DFT results

| formula | system | method | remark | harmonic frequency [1/cm] |
|---|---|---|---|---|
| (101)-oriented alpha-cristobalite SiO₂ with 4.9 Q3 Si-OH surface sites per nm² | band of the O-H stretch of weakly hydrogen-bonded OH bonded to Si (one mode per cell) at the reacting site after the step O-HfCl3* + Me2NNH2 → O-HfCl2(NHNMe2)* + HCl (earlier: HfCl4 binds at O-H and loses Cl as HCl), 1.6 nm² cell | DFT-PBEsol | such values missed their lab check in r2SCAN+rVV10; the product may have lower forms | 3653 |